First-principles data

With LAK, we obtain for trigonal Cd3O2Se (space group P-3m1) a volume per atom of 17 Å3/atom.

Calculations on wurtzite HgTe (space group P63mc) (+1.2% biaxial strain in the (11-20) plane) with DFT (PBE) yield a strain energy of 1.728 meV atom⁻¹ and a mean in-plane stress (negative in compression) of 0.645 GPa.

With HSEsol, we obtain for cubic Na2InScF6 (space group Fm-3m) a computed lowest direct bandgap of 3.266 eV.

With PET-MAD-S 1.6+D3(BJ) (machine-learned potential), we obtain for hexagonal TiSiC2 (space group P63mc) (-1.6% biaxial strain in the (11-20) plane) a volume per atom of 11 Å3/atom.

With DFT (PBEsol), we obtain for NaNO2 (space group Imm2) (-0.8% uniaxial strain along [010]) a minimum optical phonon frequency ω_min at the Γ point (imaginary modes negative) of 128.2 cm^-1.

Calculations on alpha-cristobalite silica with non-SCC DFTB (tight binding) yield a ΔE (vs. P6222 phase) of -1.74 meV atom⁻¹.

Calculations on an isolated sheet of ordered W0.25Mo0.75S2 (+1.5% uniaxial strain along a shortest lattice vector) with r2SCAN meta-GGA yield a directionally averaged hole effective mass (harmonic mean) of 2.230 m_0, a strain energy of 2.542 meV atom⁻¹ and a uniaxial stress (tension positive) of 1.918 N/m.

With PBE+D3(BJ), we obtain for trigonal ordered GaTe0.75Se0.25 (space group P3m1) (+0.75% biaxial strain in the (0001) plane) a strain energy of 0.736 meV atom⁻¹ and a mean in-plane stress (negative in compression) of 0.639 GPa.